At the HSE06 hybrid DFT level, InV3O9 (P21/m) shows a total magnetic moment per atom of 0.0 μB/atom.

At the DFT (PBEsol) level, Ca2Ni3Rh (R-3m) shows a total magnetic moment per atom of 0.0 μB/atom.